{"compound": "Ru(0001) (clean surface)", "system": "reaction Ru(tmm)(CO)3 → C7H5O3Ru* + H* (by C-H scission; Ru(tmm)(CO)3 = tricarbonyl(trimethylenemethane)ruthenium) at a full inhibitor layer of hexanethiol (bound by HexSH → C6H13S* + ½ H2; 5.7 per nm²), less one molecule per cell,, 1.57 nm² supercell", "method": "r2SCAN+rVV10", "remark": "not checked against measurements", "transition-state energy (relative to the separated reactants) [eV]": 0.73, "activation barrier (from the adsorbed state) [eV]": 1.31, "shift of the transition-state energy by the inhibitor (inhibited less uninhibited surface, each at its best site) [eV]": 4.36, "reaction energy (from the separated reactants to the adsorbed products) [eV]": 0.16}
{"compound": "amorphous Si3N4 with 4.3×10¹⁴ cm⁻² NH2 and 4.3×10¹⁴ cm⁻² NH", "system": "reaction N-H* + MoO2Cl2 → N-MoO2Cl* + HCl at a full inhibitor layer of acetylacetone (enol) (bound by Hacac + NH2* → C5H7O2* + NH3; 3.4 per nm²), 1.16 nm² supercell", "method": "HSE06-D3(BJ)//r2SCAN+rVV10", "remark": "not checked against measurements; from a constrained structure, not a true saddle; its edge-sharing tetrahedra may be unusually reactive; one patch of a glass that a learned potential made; the slab has a lower form", "transition-state energy (relative to the separated reactants) [eV]": 2.91, "activation barrier (from the adsorbed state) [eV]": 3.91}
{"compound": "Cu(111) (clean surface)", "system": "reaction [C5H4N]* + Hf(OtBu)4 → OtBu* + [C5H4N]Hf(OtBu)3* (Hf(OtBu)4 = tetrakis(tert-butoxo)hafnium) at a full inhibitor layer of pyridine (bound by pyridine → C5H4N* + ½ H2; 4.7 per nm²), less one molecule per cell,, 1.48 nm² supercell", "method": "r2SCAN+rVV10", "remark": "not checked against measurements; a surface atom is drawn up, over an unknown barrier; from a constrained structure, not a true saddle", "transition-state energy (relative to the separated reactants) [eV]": 2.35, "activation barrier (from the adsorbed state) [eV]": 3.32}
{"compound": "a-Al2O3 with a surface OH coverage of 7.2 per nm²", "system": "reaction [C5H7O2]* + Mo(cht)(CO)3 → [C5H7O2]Mo(cht)(CO)2* + CO (Mo(cht)(CO)3 = tricarbonyl(cycloheptatriene)molybdenum) at a full inhibitor layer of acetylacetone (enol) (bound by Hacac + OH* → C5H7O2* + H2O; 3.6 per nm²), 1.11 nm² supercell", "method": "r2SCAN+rVV10", "remark": "not checked against measurements; an unconfirmed saddle; one patch of a glass that a learned potential made; the slab has a lower form", "transition-state energy (relative to the separated reactants) [eV]": 1.03, "activation barrier (from the adsorbed state) [eV]": 1.72}
{"compound": "Mo(110) (clean surface)", "system": "reaction MoO2Cl2 → MoOCl2* + O* at a full inhibitor layer of butanal (bound by butanal → C4H7O* + ½ H2; 5.9 per nm²), 1.54 nm² supercell", "method": "optB88-vdW//r2SCAN+rVV10", "remark": "not checked against measurements; from a constrained structure, not a true saddle; the top may be a constrained point on the way into the layer", "transition-state energy (relative to the separated reactants) [eV]": 0.56, "shift of the transition-state energy by the inhibitor (inhibited less uninhibited surface, each at its best site) [eV]": 5.19}
{"compound": "bare TiN(100)", "system": "reaction [C2H5O]* + Mo(NtBu)2(NMe2)2 → NMe2* + [C2H5O]Mo(NtBu)2(NMe2) (Mo(NtBu)2(NMe2)2 = bis(tert-butylimido)bis(dimethylamido)molybdenum) at a full inhibitor layer of ethanol (bound by EtOH → C2H5O* + ½ H2; 6.7 per nm²), less one molecule per cell,, 1.78 nm² cell", "method": "optB88-vdW//r2SCAN+rVV10", "remark": "not checked against measurements; from a constrained structure, not a true saddle", "transition-state energy (relative to the separated reactants) [eV]": 1.87, "activation barrier (from the adsorbed state) [eV]": 2.78}
{"compound": "hydrogenated amorphous silicon carbide (SiC:H) with 42% H (modelled as Si40C44H60)", "system": "reaction Si-H + H2 → Si-H + H2 of one molecule with one Si-H bond, at one 1.47 Å bond picked for a low transition state, with the attacked Si bonded to 1 H and 3 C, and the leaving H to 1 Si", "method": "r2SCAN+rVV10", "remark": "barely checked against measurements; the glass is a bond-switching model; other bonds change too; probably about 0.2 eV too low, to judge by coupled cluster on molecules", "transition-state energy (relative to the free gas and the empty glass) [eV]": 2.30, "activation barrier (from the molecule's lowest state beside the bond) [eV]": 2.30}
{"compound": "a-HfO2 with a surface OH coverage of 6.7 per nm²", "system": "reaction MoO2Cl2 → MoO2Cl* + Cl* at a full inhibitor layer of trimethoxy(propyl)silane (bound by Si(nPr)(OMe)3 + H* → SiC5H13O2* + CH4O; 2.5 per nm²), less one molecule per cell,, 1.19 nm² supercell", "method": "r2SCAN+rVV10", "remark": "not checked against measurements; from a constrained structure, not a true saddle; one patch of a glass that a learned potential made", "transition-state energy (relative to the separated reactants) [eV]": -1.24, "activation barrier (from the adsorbed state) [eV]": 0.28, "shift of the transition-state energy by the inhibitor (inhibited less uninhibited surface, each at its best site) [eV]": 0.50}
{"compound": "W(110) (clean surface)", "system": "reaction MoOCl4 → MoOCl3* + Cl* at a full inhibitor layer of butanethiol (bound by BuSH → C4H9* + S* + ½ H2; 2.7 per nm²), less one molecule per cell,, 1.48 nm² supercell", "method": "optB88-vdW//r2SCAN+rVV10", "remark": "not checked against measurements", "transition-state energy (relative to the separated reactants) [eV]": -4.55, "activation barrier (from the adsorbed state) [eV]": 0.15}
{"compound": "Co(0001) (clean surface)", "system": "reaction Hf(NMe2)4 → C8H23HfN4* + H* (by C-H scission; Hf(NMe2)4 = tetrakis(dimethylamido)hafnium) at a full inhibitor layer of (dimethylamino)trimethylsilane (bound by SiMe3(NMe2) → SiC5H14N* + ½ H2; 2.0 per nm²), less one molecule per cell,, 1.47 nm² supercell", "method": "r2SCAN+rVV10", "remark": "not checked against measurements; an unconfirmed saddle", "transition-state energy (relative to the separated reactants) [eV]": -0.55, "activation barrier (from the adsorbed state) [eV]": 0.61}
{"compound": "Cu2O(100) with 5.6×10¹⁴ cm⁻² bridging OH (copper native oxide model)", "system": "reaction C6H6N* + H2 → aniline + H* at a full inhibitor layer of aniline (bound by aniline + OH* → C6H6N* + H2O; 4.2 per nm²), 1.43 nm² supercell", "method": "optB88-vdW//r2SCAN+rVV10", "remark": "r2SCAN+rVV10 missed its lab check on layers' densities and losses; a higher saddle may lie on the way; a lower path may exist", "transition-state energy (relative to the separated reactants) [eV]": 1.54, "largest barrier from a minimum on the path itself [eV]": 1.52}
{"compound": "amorphous MoO3 with an OH density of 4.1 nm⁻², as a model of native Mo oxide", "system": "reaction [C4H9O3P]H* + HfCl4 → [C4H9O3P]HfCl3* + HCl at a full inhibitor layer of butylphosphonic acid (bound by BuPO3H2 + OH* → PC4H10O3* + H2O; 3.4 per nm²), 1.46 nm² supercell", "method": "optB88-vdW//r2SCAN+rVV10", "remark": "not checked against measurements; from a constrained structure, not a true saddle; one patch of a glass that a learned potential made", "transition-state energy (relative to the separated reactants) [eV]": -1.10}
{"compound": "a-SiO2 with a surface OH coverage of 4.1 per nm²", "system": "reaction O-H* + RuO4 → O-RuO3(OH)* at a full inhibitor layer of pivalic acid (bound by tBuCOOH + OH* → C5H9O2* + H2O; 2.8 per nm²), 1.45 nm² supercell", "method": "r2SCAN+rVV10", "remark": "not checked against measurements; one patch of a glass that a learned potential made; the slab has a lower form", "transition-state energy (relative to the separated reactants) [eV]": 0.97, "activation barrier (from the adsorbed state) [eV]": 1.55, "shift of the transition-state energy by the inhibitor (inhibited less uninhibited surface, each at its best site) [eV]": 0.34, "reaction energy (from the separated reactants to the adsorbed products) [eV]": 0.68}
{"compound": "amorphous Ta2O5 with 4.7 OH per nm²", "system": "reaction [C2H3O2]* + MoCl5 → Cl* + [C2H3O2]MoCl4* at a full inhibitor layer of acetic acid (bound by AcOH + OH* → C2H3O2* + H2O; 3.9 per nm²), 1.27 nm² cell", "method": "HSE06-D3(BJ)//r2SCAN+rVV10", "remark": "not checked against measurements; from a constrained structure, not a true saddle; one patch of a glass that a learned potential made; the slab has a lower form", "transition-state energy (relative to the separated reactants) [eV]": -0.98, "activation barrier (from the adsorbed state) [eV]": 0.56}
{"compound": "clean Si(001)-2×1", "system": "reaction PH3(g) → PH2* + H* (dissociative adsorption; PH2 goes to the Si atom and H to the Ga atom) at the two atoms of one dimer (bare Si and bare Ga), 2.36 nm² cell", "method": "HSE06-D3(BJ)//r2SCAN+rVV10", "remark": "r2SCAN+rVV10 missed its lab check on barriers", "transition-state energy (relative to the separated reactants) [eV]": -0.04, "reverse barrier [eV]": 1.44}
{"compound": "hydrogenated amorphous silicon carbonitride (SiCN:H) with 39% H (modelled as Si36N22C28H54)", "system": "reaction Si-H + H2 → Si-H + H2 of one molecule with one Si-H bond, lowest found in a search over such bonds", "method": "rev-vdW-DF2 on r2SCAN+rVV10 geometries", "remark": "barely checked against measurements; the glass is a bond-switching model; probably about 0.2 eV too low, to judge by coupled cluster on molecules", "transition-state energy (relative to the free gas and the empty glass) [eV]": 1.71}
{"compound": "a-LaAlO3", "system": "reaction La-O + NH3 → La-NH2 + H-O of one molecule with one La-O bond, one representative site: d(La–O) = 2.45 Å, attacked La neighbors 6 O, leaving O neighbors 1 Al + 3 La, ∠La–O–X = 99°, 112°, 121° from this bond", "method": "rev-vdW-DF2 on r2SCAN+rVV10 geometries", "remark": "barely checked against measurements; a learned potential made the glass; other bonds change too; probably about 0.2 eV too low, to judge by coupled cluster on molecules; the search is unsure in glasses with a metal; the attacked bond doesn't fully break; a higher saddle may lie on the way", "transition-state energy (relative to the free gas and the empty glass) [eV]": 2.07, "activation barrier (from the molecule's lowest state beside the bond) [eV]": 0.25}